First-principles data

We ran HSE06 on r2SCAN geometries on an In atom (with a share of the trapped electrons; neighbours O at 2.16, 2.25, 2.30 and 2.39 Å; nearest metal In at 3.04 Å; 5.12 Å from the defect) at an O vacancy holding one H (charge -1; as H on metal; the missing O was bonded to 1 In, 1 Ga and 1 Zn; nearest metals Ga at 1.8 Å, Zn at 2.1 Å, In at 2.3 Å, Zn at 2.9 Å and Zn at 3.2 Å) in amorphous InGaZnO4 of low density (5.24 g/cm³) (remark: such values missed their lab check, which had only other elements; a learned potential made the glass; it may ionize in a larger cell; metals trap two of the electrons, and in HSE06 such forms are almost never as stable as charge +1) and found that its quadrupole coupling constant C_Q of ¹¹⁵In is -212 MHz and its quadrupolar asymmetry is 0.40.
When an In atom (bonded to 6 O at 2.14 to 2.34 Å) in amorphous In-Ga-O with In:Ga = 3:1 (defect-free, melt-quenched sample 1) is calculated with r2SCAN (remark: such values missed their lab check, which had only other elements; a learned potential made the glass), the quadrupole coupling constant C_Q of ¹¹⁵In is -140 MHz and the quadrupolar asymmetry is 0.64.